gaseous ZnEt(CF3)⁻, doublet, anion of: ethyl(trifluoromethyl)zinc
functional: ωB97X-D3(BJ)
smallest zinc–carbon internuclear separation (central atom to ligand): 2.040 angstrom
longest center-to-ligand Zn–C distance: 2.119 angstrom
C–Zn–C angle: 118 °

gaseous ZnMe(iBu)
functional: PBE0-D3(BJ)
r_min(Zn–C), centre to ligand: 1.929 angstrom
r_max(Zn–C), central atom to ligand: 1.944 angstrom
intrinsic atomic orbital charge on the central Zn: 1.15 e
Bader charge of the central Zn atom: 0.81 e

gaseous [ZnMeEt]2
functional: PBE0-D3(BJ)
r_min(Zn–C), centre to ligand: 1.933 angstrom
r_max(Zn–C), central atom to ligand: 1.942 angstrom
intrinsic atomic orbital charge on the central Zn: 1.15 e
Bader charge of the central Zn atom: 0.80 e
separation of the two central atoms: 3.055 angstrom

gaseous ZnEt2(OMe2)⁻, doublet, in loosely held pieces, anion of: (dimethyl ether)diethylzinc
functional: ωB97X-D3(BJ)
remark: more diffuse functions might bind the anion more; the ion is at best metastable
closest Zn-C distance: 2.029 angstrom
Zn–O distance: 4.451 angstrom